Calculated properties

Within PBEsol, LaLuS2 (R3m) is found to have an elastic constant C$_{33}$ of 156.2 GPa, an elastic constant C$_{44}$ of 71.73 GPa, an unscreened plasma energy averaged over polarisation directions of 2.740 eV, an in-plane Drude plasma frequency of 3.032 eV, an intraband plasma energy for polarisation parallel to the c axis of 2.037 eV and an orientation-averaged ρλ product of 33.36 10⁻¹⁶ Ω m².
Within HSE06, trigonal Al2 O6 W1 (P-31m, trigonal) (under biaxial strain of -3.6% in the (0001) plane, other dimensions fixed) is found to have a theoretical energy gap of 4.2 eV.
Within PBEsol, chalcopyrite AgGaS$_{2}$ (I-42d, tetragonal) ((001) biaxial strain, ε = -1.5%) is found to have an E$_{strained}$ − E$_{unstrained}$ of 2.055 meV/atom and a direction-averaged in-plane stress σ$_{ip}$ (positive for tension) of -1.061 GPa.
tetragonal Au4 Ti1 (I4/m, tetragonal) was studied in HISS+SOC, where its volume equals 17 A^3/atom.
Ti2Zr4B3C (C2) was studied in PBEsol, where its density of electronic states g(E) within roughly 0.2 eV on either side of the Fermi level equals 0.590 states/eV per atom, its Hill-averaged shear modulus G$_{H}$ equals 73.98 GPa, its isotropic Young's modulus in the Voigt–Reuss–Hill (VRH) scheme equals 189.7 GPa, its Poisson's ratio from the Hill-averaged bulk and shear moduli equals 0.282, its longitudinal sound velocity v$_{l}$ (polycrystalline) equals 6.603 km s⁻¹ and its isotropic aggregate V$_{S}$ equals 3.636 km s⁻¹.
rhombohedral Bi1 Rb1 Se1 Te1 (R3m, rhombohedral) (using the RbBiSTe cell parameters) was studied in PBEsol, where its lowest zone-centre optic mode frequency (negative when imaginary) equals 62.03 cm-1, its average electronic part of the relative permittivity equals 10.63 and its directionally averaged long-wavelength refractive index equals 3.260.
Within HSE06, tetragonal Ag1 Al3 (P4/nmm, tetragonal) is found to have a theoretical energy gap of 0.0 eV.
tetragonal Au2 Ga1 Y3 (P4/mmm, tetragonal) was studied in HSE12s, where its lowest zone-centre optic mode frequency (negative when imaginary) equals 48.35 cm-1.
monoclinic Si5 Sn1 (C2/m, monoclinic) was studied in ωB97X, where its theoretical energy gap equals 4.9 eV.
monoclinic Nb1 Pd8 Pt2 Ta1 (C2/m, monoclinic) was studied in MACE-MPA-0 (machine-learned potential), where its Hill-averaged shear modulus G$_{H}$ equals 79.84 GPa, its isotropic Young's modulus in the Voigt–Reuss–Hill (VRH) scheme equals 210.6 GPa, its largest normal-mode wavenumber at the simulation cell's Brillouin-zone center equals 204.4 cm-1, its energy relative to the composition-weighted average of NbPtPd$_{4}$ and TaPtPd$_{4}$ in their Cmmm forms equals 0.045 meV/atom, its Poisson's ratio from the Hill-averaged bulk and shear moduli equals 0.319 and its longitudinal sound velocity v$_{l}$ (polycrystalline) equals 4.739 km s⁻¹.
Within r²SCANh, tetragonal Hg1 Mg1 S2 (I-42d, tetragonal) is found to have a volume of 24 A^3/atom.
Within AM05, cubic Ag3 Se4 Ta1 (P-43m, cubic) is found to have a volume of 29 A^3/atom.
tetragonal Ga2 In1 P3 (I-4m2, tetragonal) ((001) biaxial strain, ε = +1.5%) was studied in HSEsol, where its theoretical energy gap equals 1.8 eV.
SrMgZnAl (F-43m) (at 1.5 GPa) was studied in LDA+U, where its lowest zone-centre optic mode frequency (negative when imaginary) equals 112.9 cm-1.
Within BEEF-vdW, monoclinic Cu3 Hg2 (C2/m, monoclinic) is found to have a theoretical energy gap of 0.0 eV.
Within GFN1-xTB (tight binding), trigonal Pb5 Se3 Sn1 Te3 (P3m1, trigonal) is found to have a volume of 27 A^3/atom.
PtCo2Al (I-4m2) was studied in PBEsol, where its density of electronic states g(E) within roughly 0.2 eV on either side of the Fermi level equals 1.041 states/eV per atom, its mean carrier speed at the Fermi energy equals 2.243 10⁵ m/s, its spin polarization P close to the Fermi level equals -63.11 %, its Hill-averaged shear modulus G$_{H}$ equals 75.21 GPa, its isotropic Young's modulus in the Voigt–Reuss–Hill (VRH) scheme equals 201.9 GPa and its elastic constant C$_{11}$ equals 269.4 GPa.
orthorhombic Cu1 Pd1 Sc1 (Cmcm, orthorhombic) was studied in PBEsol, where its resistivity ρ at 300 K equals 18 uOhm cm.
orthorhombic As1 B5 N4 (Imm2, orthorhombic) was studied in GFN1-xTB (tight binding), where its isotropic aggregate V$_{S}$ equals 7.665 km s⁻¹ and its elastic Debye temperature θ$_{D}$ equals 1298 K.
Within rSCAN, tetragonal Co2 Ni1 Ru1 Si8 (P4/mmm, tetragonal) ((001) biaxial strain, ε = +2%) is found to have a density of electronic states g(E) within roughly 0.4 eV on either side of the Fermi level of 0.352 states/eV per atom.
Within r²SCAN+SOC, NbZrCN (R3m) is found to have a density of electronic states g(E) within roughly 0.2 eV on either side of the Fermi level of 0.328 states/eV per atom.
tetragonal Ag2 Mg1 S4 Sn1 (I-42m, tetragonal) was studied in AM05, where its theoretical energy gap equals 0.6 eV.
Within r2SCAN, trigonal Al3 As4 Ga3 N2 (P3m1, trigonal) is found to have an enthalpy of formation of -0.3 eV per atom.
monoclinic K2 Lu4 Nb1 O12 Ta1 (Cm, monoclinic) was studied in r²SCAN+D3(BJ) (remark: doubtful: it includes the strain energy of another functional's geometry), where its energy relative to the composition-weighted average of KLu$_{2}$NbO$_{6}$ and KLu$_{2}$TaO$_{6}$ in their C2/m forms equals 0.001 meV/atom.